Calculations on HfO$_2$:Ca (Pca2₁, 3.12% cation-site substitution, 1.56% of O sites vacant for charge balance) ((001) film at 0% biaxial strain, one quasi-random Hf31CaO63 cell, uniform polarization reversal through the tetragonal structure) with r2SCAN meta-GGA (remark: the same calculation in r2SCAN+rVV10 missed its lab check; real films switch at far lower fields) yield a theoretical intrinsic coercivity from the steepest slope of the polarization-reversal path, forward of 16.0 MV/cm and a backward-switching intrinsic E$_c$, from the steepest gradient of the energy–polarization path of 12.7 MV/cm.

Calculations on the polar Pca2₁ phase of HfO$_2$ with 6.25 cat.% Si (stress-free, one quasi-random Hf30Si2O64 cell, uniform polarization reversal with oxygen crossing the cation planes, through Pbcm) with r2SCAN meta-GGA (remark: the same calculation in r2SCAN+rVV10 missed its lab check; real films switch at far lower fields) yield a theoretical intrinsic coercivity from the steepest slope of the polarization-reversal path, forward of 20.4 MV/cm and a backward-switching intrinsic E$_c$, from the steepest gradient of the energy–polarization path of 20.3 MV/cm.